{"compound": "MgZrNi2Bi2", "space_group": "I-42d, tetragonal", "method": "r2SCAN meta-GGA", "splitting of the top two valence bands [eV]": 0.15}
{"compound": "avogadrite (KBF4)", "space_group": "Pnma, orthorhombic", "method": "r2SCAN meta-GGA", "splitting of the top two valence bands [eV]": 0.00}
{"compound": "Fr2Rb3H5", "space_group": "C2/m, monoclinic", "method": "r2SCAN+rVV10", "splitting of the top two valence bands [eV]": 0.30}
{"compound": "RbInBr2", "space_group": "Pmmn, orthorhombic", "method": "r2SCAN+rVV10", "splitting of the top two valence bands [eV]": 0.00}
{"compound": "Li2Sn3Br8", "space_group": "C2/m, monoclinic", "method": "r2SCAN+rVV10", "splitting of the top two valence bands [eV]": 0.00}
{"compound": "Ba2CdAs2", "space_group": "Cmc21", "method": "r2SCAN+rVV10", "splitting of the top two valence bands [eV]": 0.11}
{"compound": "RbTlW2O8", "space_group": "P-3m1", "method": "r2SCAN meta-GGA", "splitting of the top two valence bands [eV]": 0.00}
{"compound": "YAg2F5", "space_group": "Pnma, orthorhombic", "method": "r2SCAN meta-GGA", "splitting of the top two valence bands [eV]": 0.00}
{"compound": "CsCdBrCl2", "space_group": "P4/mmm, tetragonal", "method": "r2SCAN+rVV10", "splitting of the top two valence bands [eV]": 0.13}
{"compound": "AgF2", "space_group": "I4/mcm, tetragonal", "method": "r2SCAN meta-GGA", "splitting of the top two valence bands [eV]": 0.00}
{"compound": "RbPt3AlO8", "space_group": "Cm", "method": "r2SCAN meta-GGA", "splitting of the top two valence bands [eV]": 0.17}
{"compound": "Ca2ScInO5", "space_group": "Cmc21, orthorhombic", "method": "r2SCAN meta-GGA", "splitting of the top two valence bands [eV]": 0.14}